DFT results

Calculations on Ga<sub>4</sub>Se<sub>7</sub>Sr (space group Pmn2<sub>1</sub>, No. 31) with HSE06 yield a magnetic moment per atom of 0.00 μ_B/atom. With r2SCAN+D4, we obtain for AsHfTe (space group Immm, No. 71) a magnetic moment per atom of 0.00 μ_B/atom. With r²SCAN, we obtain for YTaSi (space group P4/nmm) a magnetic moment per atom of 0.22 μ_B/atom. Calculations on Pb<sub>4</sub>S<sub>4</sub>SnTe (space group R3m, No. 160) with HSE06+D3 yield a magnetic moment per atom of 0.00 μ_B/atom. With r²SCAN, we obtain for Cu<sub>6</sub>Ga<sub>5</sub> (space group Cm, No. 8) a magnetic moment per atom of 0.00 μ_B/atom. With r2SCAN+U+rVV10, we obtain for hübnerite (MnO<sub>4</sub>W) a magnetic moment per atom of 0.00 μ_B/atom. Calculations on BeIrTa (space group Pnma, No. 62) with r²SCAN yield a magnetic moment per atom of 0.00 μ_B/atom. Calculations on Cl<sub>6</sub>Tl<sub>2</sub>W (space group I4/mmm, No. 139) with r²SCAN (remark: the magnetic order is undecided) yield a magnetic moment per atom of 0.00 μ_B/atom. Calculations on C<sub>3</sub>Ta<sub>2</sub>Ti (space group Immm, No. 71) with r²SCAN yield a magnetic moment per atom of 0.00 μ_B/atom. With r²SCAN, we obtain for O<sub>3</sub>PaTl (space group Fd-3m, No. 227) a magnetic moment per atom of 0.00 μ_B/atom. Calculations on Pd<sub>7</sub>Se<sub>4</sub> (space group P2<sub>1</sub>2<sub>1</sub>2, No. 18) with r²SCAN yield a magnetic moment per atom of 0.00 μ_B/atom. With r²SCAN, we obtain for Ir<sub>2</sub>TaZn (space group I4/mmm, No. 139) a magnetic moment per atom of 0.00 μ_B/atom. Calculations on tetragonal TlInTe2 (space group I4/mcm) with r2SCAN+rVV10 yield a magnetic moment per atom of 0.00 μ_B/atom. Calculations on NiAs-type MnSe with r²SCAN yield a magnetic moment per atom of 0.00 μ_B/atom. Calculations on Bi<sub>2</sub>Li<sub>8</sub>Te (space group I4/mmm, No. 139) with r²SCAN yield a magnetic moment per atom of 0.00 μ_B/atom. With r2SCAN+U, we obtain for MgO<sub>6</sub>Ti<sub>3</sub> (space group R-3, No. 148) a magnetic moment per atom of 0.00 μ_B/atom. Calculations on TiV3 (space group P4/nmm) with revTPSS yield a magnetic moment per atom of 0.00 μ_B/atom. Calculations on K4CdP2 (space group R-3m) with r²SCAN yield a magnetic moment per atom of 0.00 μ_B/atom. With r²SCAN, we obtain for Zr3Ti2Si3 (space group P63/mcm) (remark: the magnetic order is undecided) a magnetic moment per atom of 0.00 μ_B/atom. Calculations on Lu<sub>2</sub>MnSe<sub>4</sub> spinel with r²SCAN yield a magnetic moment per atom of 0.00 μ_B/atom. Calculations on Hf<sub>3</sub>MoN<sub>4</sub> (space group Pm-3m, No. 221) with r²SCAN yield a magnetic moment per atom of 0.20 μ_B/atom. With r²SCAN, we obtain for ScTe (space group Fm-3m, No. 225) a magnetic moment per atom of 0.00 μ_B/atom. With r2SCAN+U, we obtain for Fe<sub>3</sub>Li<sub>5</sub>O<sub>8</sub> (space group Cmc2<sub>1</sub>, No. 36) (remark: the magnetic order is undecided) a magnetic moment per atom of 0.00 μ_B/atom. With r²SCAN, we obtain for KAs (space group P212121) a magnetic moment per atom of 0.00 μ_B/atom. With r2SCAN+rVV10, we obtain for As<sub>2</sub>O<sub>8</sub>Sr<sub>3</sub> (space group R-3m, No. 166) a magnetic moment per atom of 0.00 μ_B/atom. Calculations on Li<sub>4</sub>O<sub>16</sub>Sn<sub>3</sub>V<sub>5</sub> (space group P1, No. 1) with r2SCAN+U+rVV10 (remark: the magnetic order is undecided) yield a magnetic moment per atom of 0.32 μ_B/atom. Calculations on NH4HCO2 (space group Pc) with r2SCAN+rVV10 yield a magnetic moment per atom of 0.00 μ_B/atom. Calculations on FeB-type SiTh with r²SCAN yield a magnetic moment per atom of 0.00 μ_B/atom. With r²SCAN, we obtain for VCo (space group I41/amd) a magnetic moment per atom of 0.00 μ_B/atom. With r²SCAN, we obtain for SiTaTi (space group I4/mmm, No. 139) a magnetic moment per atom of 0.00 μ_B/atom. With r²SCAN, we obtain for K<sub>2</sub>MnS<sub>2</sub> (space group Ibam, No. 72) a magnetic moment per atom of 0.00 μ_B/atom. With HSE06, we obtain for orthorhombic MgGeN2 (space group Pna21) a magnetic moment per atom of 0.00 μ_B/atom.